Task: estimate the r²SCAN result for MgIrPdGa (Pmmm).
Answer: Fermi-level density of states 0.28 per eV per atom

Task: estimate the r²SCAN result for K2NF7 (P-1).
Answer: volume magnetization μ_0M 0.13 T

Task: estimate the r²SCAN result for ordered Hf0.75Zr0.25Al2 (R3m).
Answer: mean atoms-in-molecules (AIM) charge on Hf 0.85 e, mean atoms-in-molecules (AIM) charge on Zr 0.96 e and mean atoms-in-molecules (AIM) charge on Al -0.44 e

Task: estimate the r2SCAN+rVV10 shifted to the HSE06 gap result for C13H13F3O2 (P-1).
Answer: n(589 nm) at 31° from c 1.55, index of refraction at 589 nm along a principal axis tilted 30° from a 1.71 and principal refractive index at 589 nm approximately along b* 1.77

Task: estimate the r2SCAN+rVV10 result for KPaS2 (R-3m).
Answer: Pa 6d contribution to N(E_F) in states per eV per Pa atom 0.48, Pa 5f contribution to N(E_F) in states per eV per Pa atom 1.43 and S 3p contribution to N(E_F) in states per eV per S atom 0.046

Q: What does r2SCAN+rVV10 give for C2H7NO2S (P21/c)?
A: The ⟨V_Bader⟩(C) is 10.1 Å³, the ⟨V_Bader⟩(H) is 5.7 Å³, the ⟨V_Bader⟩(O) is 18.2 Å³, the ⟨V_Bader⟩(N) is 14.0 Å³ and the ⟨V_Bader⟩(S) is 5.6 Å³.

Task: estimate the r²SCAN result for Al5AgCo4 (P4/mmm).
Answer: bulk modulus B 156 GPa

Q: What does r²SCAN give for NiMo3B3 (Cmcm)?
A: The cell volume per atom is 10 Å3/atom.

Q: What does r2SCAN+rVV10 give for Zn2CdMgSe4 (I-42m)?
A: The V_zz at the Zn nucleus is 0.97 ×10²¹ V/m², the η_Q(Zn) is 0.00, the magnitude of C_Q(Zn) is 2.85 MHz, the highest zero-field quadrupole resonance frequency of the Zn nuclei is 0.855 MHz, the V_zz at the Se nucleus is -8.99 ×10²¹ V/m² and the η_Q(Se) is 0.31.

Q: What does r²SCAN give for Ca4RhSn8 (Pmm2)?
A: The reflectance at a wavelength of 450 nm is 52 %, the reflectance at a wavelength of 550 nm is 62 %, the reflectance at a wavelength of 633 nm is 68 % and the reflectance at a wavelength of 650 nm is 69 %.

Task: estimate the r²SCAN result for ordered Ga0.875Al0.125P (F-43m).
Answer: 4s orbital population per Ga atom (occupied states) 1.0, occupied Ga 4s band center relative to the valence band maximum -7.14 eV, 4p orbital population per Ga atom (occupied states) 1.9, 3p orbital population per Al atom (occupied states) 1.7, 3p orbital population per P atom (occupied states) 3.8 and occupied P 3p band center relative to the valence band maximum -2.98 eV

Task: estimate the r²SCAN result for Ti2NbN3 (Immm).
Answer: heat of formation -1.7 eV/atom

Q: What does r²SCAN give for In3Pt2Y2 (C2/m)?
A: The V_zz at the Y nucleus is -3.79 ×10²¹ V/m² and the η_Q(Y) is 0.96.

Q: What does r2SCAN + SOC give for AgF (P63/mmc)?
A: The energy separation of the spin-split valence bands is 0.00 meV, the α (VB spin splitting) is 0.00 eV Å, the conduction-band spin splitting is 0.00 meV and the spin-splitting parameter α of the conduction band is 0.00 eV Å.

Q: What does r²SCAN give for Ru6UP4 (P-6m2)?
A: The volume magnetization μ_0M is 0.14 T and the spin polarization P at the Fermi energy is 35 %.

Task: estimate the r²SCAN result for NaPTeO5 (P-1).
Answer: V_zz at the Na nucleus -0.77 ×10²¹ V/m², η_Q(Na) 0.45, magnitude of C_Q(Na) 1.94 MHz, highest zero-field quadrupole resonance frequency of the Na nuclei 1.00 MHz, V_zz at the P nucleus -3.53 ×10²¹ V/m² and η_Q(P) 0.12

Task: estimate the r²SCAN result for ZnAu3Cu2 (Cmmm).
Answer: d_NN(Cu–Au) 2.66 Å and d_NN(Au–Zn) 2.67 Å

Q: What does r2SCAN + SOC give for trilithium hexafluorogallate (Li3GaF6) (Pna21)?
A: The energy separation of the spin-split valence bands is 0.00 meV and the conduction-band spin splitting is 0.00 meV.

Q: What does r²SCAN give for FeSbTe (P2/m)?
A: The DOS at the Fermi level (SOC included) is 0.34 per eV per atom.

Task: estimate the r2SCAN+U shifted to the HSE06 gap result for MnBiCaO5 (P21/c).
Answer: calculated E_onset − E_g 0.06 eV, direct-transition absorption onset at α = 10 × 10⁴ cm⁻¹ 3.13 eV, direct contribution to the absorption coefficient at 589 nm 0.00 per μm and limiting efficiency of a 0.5-micrometre-thick solar cell based on the direct absorption spectrum 7.7 %

Q: What does r2SCAN shifted to the HSE06 gap give for Pb2PuO5 (C2/m)?
A: The long-wavelength limit of the optical refractive index n_∞ is 2.28, the high-frequency dielectric constant is 5.22, the refractive index at a wavelength of 589 nm is 2.40, the Δn (long-wavelength limit) is 0.223, the refractive-index anisotropy at 589 nm is 0.244 and the direct-transition absorption onset at α = 1 × 10⁴ cm⁻¹ is 2.68 eV.

Q: What does r2SCAN+rVV10 give for La2SrP (R3m)?
A: The L* is 66, the a* (CIELAB colour) is 4, the CIELAB b* is 12 and the CIE 1976 a,b chroma is 13.

Q: What does r²SCAN give for GaNi6Sb (P4/mmm)?
A: The magnitude of C_Q(Sb) is 42.9 MHz and the highest zero-field quadrupole resonance frequency of the Sb nuclei is 12.9 MHz.

Q: What does r2SCAN shifted to the HSE06 gap give for FeCu2GeS4 (I-4)?
A: The calculated E_onset − E_g is 0.01 eV, the direct-transition absorption onset at α = 10 × 10⁴ cm⁻¹ is 2.45 eV, the direct contribution to the absorption coefficient at 589 nm is 3.8 per μm and the limiting efficiency of a 0.5-micrometre-thick solar cell based on the direct absorption spectrum is 23.8 %.